GGA-PBE predicts that SrPbHf2O6 (I4mm) (remark: doubtful) has a formation energy of -2.98 eV atom⁻¹.
revPBE predicts that rutile-type ruthenium dioxide (remark: doubtful: it includes the strain energy of another functional's geometry) has a formation energy of -0.85 eV atom⁻¹. When RuO2 (P42/mnm) is measured, the formation enthalpy is -72.8 kcal/mol (298 K).
PET-MAD-S 1.6 (machine-learned potential) predicts that MgCdHg2Te4 (Pmm2) has a formation energy of -0.52 eV atom⁻¹.
PET-OMat-S (machine-learned potential) predicts that ZrCoH2 (Cmmm) has a formation energy of -0.31 eV atom⁻¹.
RPBE predicts that BaRu2P2 (I4/mmm) has a formation energy of -0.92 eV atom⁻¹.
MACE-MPA-0 (machine-learned potential) gives PbBi4Te7 (P-3m1) (remark: doubtful: it includes the strain energy of another functional's geometry) a formation energy of -0.30 eV atom⁻¹. Measurements on it find a formation enthalpy of -223 kJ/mol, or -0.193 eV/atom.
rev-vdW-DF2 predicts that TaMoSe2Te2 (P-6m2) has a formation energy of -0.42 eV atom⁻¹.
DFT-LDA predicts that AuScTe2 (P4/mmm) (remark: doubtful: it includes the strain energy of another functional's geometry) has a formation energy of -0.48 eV atom⁻¹.
GGA-PBE gives Sr2CoAg (Pnma) a formation energy of 0.12 eV atom⁻¹.
RPBE gives K4GeCS6 (P-62m) a formation energy of -0.79 eV atom⁻¹.
PET-OMAD-S+D3(BJ) (machine-learned potential) gives Ga4TeSe3 (P3m1) a formation energy of -0.43 eV atom⁻¹.
WC gives Li2Lu (Fd-3m) a formation energy of 0.16 eV atom⁻¹.
LAK gives Co4GeSi3 (Pm) (remark: doubtful: it includes the strain energy of another functional's geometry) a formation energy of -0.13 eV atom⁻¹.
r²SCAN gives In4AlAs5 (R3m) a formation energy of -0.42 eV atom⁻¹.
LAK predicts that Y2Sc2InN5 (R3m) (remark: doubtful: it includes the strain energy of another functional's geometry) has a formation energy of -1.55 eV atom⁻¹.
optB88-vdW predicts that indium oxide (Pnma) (remark: doubtful: it includes the strain energy of another functional's geometry) has a formation energy of -1.60 eV atom⁻¹. In the lab, In2O3 (Ia-3) shows a formation enthalpy of -930.9 kJ/mol, or -1.93 eV/atom (298 K).